DFT results

Crystal, Space group, System, Method, Remark, Result
rhombohedral NaLiNb2O6, R3, -, PET-OMat-S (machine-learned potential), -, volume 12.0 Å³/atom
rhombohedral LaLuO3, R-3c, -, GGA-PBEsol, doubtful, mean electron effective mass 0.62 m_e
tetragonal Pb2GaTaN4, P4mm, -, GGA-PBEsol, -, mean electron effective mass 0.19 m_e
trigonal BeZnSe2, P3m1, strained +1.5% in shear between [1-100] and [0001], GGA-PBEsol, without LO-TO splitting, highest zone-center phonon frequency 507 cm-1